Within PBE, CuZn with 2.4% Be for Zn is found to have an APB energy on the glide plane of 110 mJ/m², a cross-slip plane antiphase boundary energy of 92 mJ/m², a solute-induced Δa/a₀ of -0.345 % and a site-swap energy of 0.48 eV. Within r²SCAN, tetragonal CsBa₂PdH₅ (I4/mcm) is found to have a magnetic moment of 0.00 μB per atom. Within r²SCAN+rVV10, orthorhombic Cs₂Te (Pnma) is found to have a mass density of 4.49 g/cm^3, an E_hull (compound itself excluded from the hull) of -163 meV per atom and an E_coh per atom of 2.61 eV per atom. As measured, Cs2Te (Pnma) has a density of 4.3 g/cm³ (pycnometric). the orthorhombic ZrRhAs(210) surface (Pnma) was studied in PET-MAD, where its ETS for N₂ dissociation (relaxed and evaluated with an ML potential) equals 2.09 eV, its E_ads(N₂, molecular) (MLIP energies and geometries) equals -0.58 eV and its dissociative adsorption energy of N₂ with fragments on neighboring sites, relaxed and evaluated with a machine-learned potential equals 0.13 eV. cubic ScPd₂Sb (Fm3̄m) was studied in r²SCAN, where its calculated electronic band gap equals 0.00 eV. a 7-µm-thick 3C-AlGaN₂ drift layer with a doping concentration of 1 × 10¹⁶ cm⁻³ was studied in Band-to-band tunnelling model with HSE06 gap and PBE momentum matrix elements, where its log₁₀ J_tun at breakdown equals -16 A/cm². Within PBEsol, Si: silicon with 1 O and 3 H added, in charge state −1, structure 68ca76 is found to have an energy change from the start of -0.68 eV. hydrogen at 530 °C in iridium with 200 ppm added rhodium was studied in PBE, where its migration barrier equals 0.453 eV and its trap binding energy (EB) equals 0.132 eV. Within r²SCAN, rhombohedral ZnAl₂Rh₂O₇ (R3m) is found to have a magnetic moment of 0.00 μB per atom. Sc2Mg2Rh7P6 (Pn-3m) was studied in r²SCAN, where its calculated electronic band gap equals 0.00 eV. Within PBEsol, Ca/Si(2 ML)/GaP(110) is found to have a log10 of the density of states at midgap of 13.58 per eV and cm² and a W_sep of 2.96 J m⁻². Within r²SCAN, δ-TiN is found to have a magnetic moment of 0.00 μB per atom.